[DFT (LDA)] GaIn2P3 [I-4m2, No. 119] (remark: without LO-TO splitting): top optical phonon = 351 cm-1
[DFT-PBEsol] ordered Ga0.5Al0.5As [P3m1, No. 156]: density = 4.488 g/cm³, mean distance to the nearest neighbour = 2.453 Å, lattice constant a = 4.000 Å, lattice constant c = 6.584 Å, shortest distance from Ga to another atom = 2.455 Å
[DFT-PBE] ordered Hf0.5Zr0.5NiSn [R3m, No. 160], +4.5% biaxial strain in the (11-20) plane: lattice constant c = 22.20 Å, density = 8.492 g/cm³, mean distance to the nearest neighbour = 2.655 Å, shortest distance from Sn to its first shell of neighbours = 2.664 Å, longest distance from Sn to its first shell of neighbours = 2.783 Å, strain normal to the (11-20) plane = -3.027 %
[DFT-PBE] ordered MoS0.5Se1.5, sheet (remark: doubtful): electron affinity = 3.87 eV
[DFT-r2SCAN] Ti5HfN6 [P-6m2, No. 187]: volume = 9.9 Å³/atom
[r2SCAN+D3(BJ)] ordered Ga0.4In0.6As [R3m, No. 160]: energy of formation = -0.37 eV/atom
[DFT-PBEsol] YAgO2 [P63/mmc, No. 194], -1% biaxial strain in the (11-20) plane: energy relative to the unstrained cell = 2.665 meV/atom, mean in-plane stress, positive in tension = -2.507 GPa
[DFT-r2SCAN] Ti2ZrBa3O9 [Pmm2, No. 25], at 4 GPa: mean electron mass = 0.85 m_e
[DFT-PBEsol] BiNbLi2O6 [R-3, No. 148], -1.5% uniaxial strain along [0001]: mean transverse strain = 0.506 %
[revPBE] YInTe2Cl2, sheet, +1.2% biaxial strain in its plane: calculated smallest direct gap = 1.920 eV
[DFT-r2SCAN] B2 ScMg [Pm-3m, No. 221], +1% uniaxial strain along [110]: calculated band gap = 0.00 eV
[DFT-r2SCAN] ordered Mn3Al0.5Ga0.5C [Fm-3m, No. 225]: net moment = 1.66 μB/atom